DFT results

PBEsol on HSE06 geometries predicts that a F_{i} center in α-gallium mononitride (charge 0, spin 1/2, about Cs symmetry, nucleus: Ga with 4 N at 1.88 to 1.95 Å, 1.88 Å from the atom with the most spin) (remark: this charge is never the stable one; the isotropic part lacks core polarization) has an isotropic hf interaction constant a of ⁶⁹Ga of -88.3 MHz and a Ga-69 dipolar hyperfine constant A_dip (A∥ = A_iso + 2A_dip) of 1.99 MHz.